At the r2SCAN on HSE06 geometries level, Ga_{Al}-Hf_{Al} in AlN (charge 0, spin 1/2, about C1 symmetry, nucleus: Al with 4 N at 1.90 to 1.92 Å, 2.97 Å from the atom with the most spin) (remark: the isotropic part lacks core polarization) shows an isotropic ²⁷Al HFCC of 11.5 MHz and a ²⁷Al anisotropic hyperfine constant b (A∥ = a + 2b) of 8.18 MHz.
At the PBEsol on HSE06 geometries level, Si_{Al}-Si_{Al} in alpha-Al2O3 (R-3c, #167) (charge -1, spin 1/2, about C3 symmetry, nucleus: Al with 6 O at 1.84 to 2.03 Å, 3.16 Å from the atom with the most spin, mean of 3 alike) (remark: this charge is never the stable one; the isotropic part lacks core polarization) shows an isotropic ²⁷Al HFCC of 11.1 MHz and a ²⁷Al anisotropic hyperfine constant b (A∥ = a + 2b) of 0.79 MHz.